First-principles data

Within r2SCAN-D4//ωB97X-D3(BJ), gaseous MoCpMe (name: (cyclopentadienyl)(methyl)molybdenum) (remark: not checked against measurements) is found to have an IE_v of 6.27 eV, an adiabatic ionisation potential (AIP) of 6.05 eV, an electron affinity (vertical) of 0.36 eV, an EA_ad of 0.43 eV and a vertical detachment energy of the anion of 0.68 eV.
Within LAK on r2SCAN geometries, an H atom (neighbours Ga at 1.56 Å (which has 3 O); nearest O at 2.76 and 2.79 Å) at an O vacancy holding one H (charge 0; as H on metal; the missing O was bonded to 1 In, 1 Ga and 2 Zn; nearest metals Ga at 1.9 Å, Zn at 2.4 Å, Zn at 2.5 Å, In at 2.9 Å and Ga at 3.4 Å) in amorphous InGaZnO₄ generated with a cooling rate of 270 K/ps (remark: not checked against measurements; a learned potential made the glass; this form is never the stable one in HSE06) is found to have a ¹H Fermi contact hyperfine coupling of 4.6 MHz, a smallest-magnitude principal value of the ¹H hyperfine tensor of 3.1 MHz, a middle eigenvalue of the ¹H hyperfine matrix (ordered by magnitude) of 3.3 MHz and a ¹H hyperfine coupling tensor principal component (largest in magnitude) of 7.3 MHz.
Within HSE06, Fe on Si's site in α-quartz SiO2 [P3221] (charge +1, spin 3/2, about C2 symmetry, nucleus: O with 1 Fe at 1.69 Å and 1 Si at 1.69 Å, 1.69 Å from the atom with the most spin, mean of 2 alike) is found to have an oxygen-17 hyperfine interaction tensor eigenvalue closest to zero of 6.70 MHz, a principal component of A(¹⁷O) with the second-largest magnitude of -20.9 MHz, a ¹⁷O A-tensor eigenvalue of largest magnitude of -25.5 MHz and a core-polarisation term of the isotropic ¹⁷O HFCC of 1.18 MHz.
Within r2SCAN with HSE06 band edges, Sr_Si in diamond cubic silicon (remark: not converged with the cell's size; a charge may not be stable) is found to have a ZPL (h⁺ capture at q = 0) of 0.58 eV.
Within r2SCAN on r2SCAN+rVV10 geometries, a surface Zr atom (bonded to 6 O, and to O of the adsorbate; 1.4 Å below the adsorbate-free surface's top heavy atom; one of 3 alike) beside intact adsorbed Mo(CO)6 on bare monoclinic ZrO2(-111) (coverage 0.75 per nm²) (remark: less sure, as electrons probably drifted into a level that the hole pulls down) is found to have a Q_Bader of Zr (final state, incl. core-hole charge) of 2.67 e.
ion-pair production in the gas phase (e + RhF₂(OH) → RhF(OH)⁺ + F⁻ + e) was studied in PBE0-D3(BJ)//ωB97X-D3(BJ) (remark: not checked against measurements), where its minimum energy thermochemically required for the reaction at 0 K equals 9.56 eV.
Within RPBE, the Si vacancy on Si-terminated W5Si3-type W5Si3(100) (lowest-energy termination, no surface reconstruction) (remark: the same calculation in r2SCAN missed its lab check on pure metals' adatoms; uses lower magnetic states in which it wasn't relaxed) is found to have a migration energy along [001] of 1.43 eV, an Arrhenius activation energy for diffusion (formation + migration) in direction [001], stoichiometric material at 300 °C of 1.81 eV, a migration energy barrier E_m along [001] with respect to the path's lowest metastable configuration of 0.76 eV, an energy barrier to migration at right angles to [001] of 2.01 eV and a diffusion activation energy Q = E_f + E_m across [001], stoichiometric crystal at 300 °C of 2.39 eV.
Ce-doped polar orthorhombic HfO₂ (Pca2₁) with Ce on 6.25% of cation sites ((001) film with ε_xx = ε_yy = +3% in the film plane, one quasirandom Hf₃₀Ce₂O₆₄ supercell, monodomain, index 1 for the long axis, index 3 for the polarization direction relative to fluorite) was studied in PBEsol (remark: not checked against measurements), where its elastic tensor component C44 equals 80 GPa, its elastic tensor component C55 equals 46 GPa and its elastic tensor component C66 equals 86 GPa.
Within ωB97X-D3(BJ), gaseous Fe(CO)3(CNMe)⁻ (doublet, anion of: tricarbonyl(methyl isocyanide)iron) is found to have a zero-point energy of 1.951 eV.
wurtzite Al0.83Sc0.17N with Ga on 50% of the cation sites (stress-free, one quasi-random Ga24Al16Sc8N48 cell) was studied in r2SCAN+rVV10 (remark: this method missed its lab check), where its optical dielectric constant normal to the c-axis equals 5.17 and its optical dielectric constant along the c-axis equals 5.33.
wurtzite AlN with Mg on 6.25% of the cation sites and compensating vacancies on 2.08% of the N sites (stress-free, one quasi-random Al45Mg3N47 cell, single domain) was studied in r2SCAN+rVV10 (remark: not checked against measurements), where its piezoelectric tensor component e33 equals 1.63 C/m², its piezoelectric tensor component e31 equals -0.57 C/m², its piezoelectric tensor component e15 equals -0.33 C/m² and its effective piezoelectric stress coefficient e31,f of a clamped film equals -1.08 C/m².
Within PBEsol, the solute element Au at the (0001)-oriented free surface of ruthenium [No. 194] ((011̄9) vicinal surface, no reconstruction, A/B step alternation, avg. terrace width 10.5 Å, B step (close-packed edge, triangular microfacet), 1 Au per 8.1 Å of step length, Au terrace adatom (fcc site)) (remark: converged only to about 0.04 eV) is found to have a work function change relative to the clean surface of -0.11 eV.
CH₃O adsorbed on Al/Ir-terminated IrAl(110) (slab cell with a surface area of 1.02 nm²) was studied in optB88-vdW//rev-vdW-DF2 (remark: not checked against measurements), where its coverage-dependent average formation energy per adsorbate, θ = 1.0 nm⁻², relative to CH₄, H₂O and H₂ in the gas phase equals 0.20 eV, its coverage-dependent average formation energy per adsorbate, θ = 2.9 nm⁻², relative to CH₄, H₂O and H₂ in the gas phase equals 0.21 eV, its coverage-dependent average formation energy per adsorbate, θ = 3.9 nm⁻², relative to CH₄, H₂O and H₂ in the gas phase equals 0.25 eV and its coverage-dependent average formation energy per adsorbate, θ = 5.9 nm⁻², relative to CH₄, H₂O and H₂ in the gas phase equals 0.28 eV.
Within BEEF-vdW on rev-vdW-DF2 geometries, an ordered monolayer of the thiol C11H24OS (R-SH → RS* + ½ H2, R = 11-hydroxyundecyl) on clean Cu(111) single-crystal surface (5.21 molecules/nm², 2 per cell) (remark: not checked against measurements; without the metal adatoms that real thiolates bind) is found to have an energy of reaction per attached molecule starting from the unfunctionalised substrate and the gas (negative if downhill) of -1.42 eV.
The reaction O-[C6H11]* + MoCl5 → O-MoCl4* + [C6H11]Cl at a full inhibitor layer of 3-hexyne (bound by hexyne + H* → C6H11*; 2.7 per nm²), less one molecule per cell, on amorphous TiO₂ surface bearing 4.1 OH groups per nm² (in-plane cell area 1.46 nm²) was studied in rev-vdW-DF2//r2SCAN+rVV10 (remark: not checked against measurements; one patch of a glass that a learned potential made), where its reaction energy before product desorption, relative to the separated reactants equals -1.29 eV.
Within PBE0-D3(BJ)//ωB97X-D3(BJ), gaseous BMeI2 (name: diiodo(methyl)borane) is found to have an IE_v of 9.05 eV.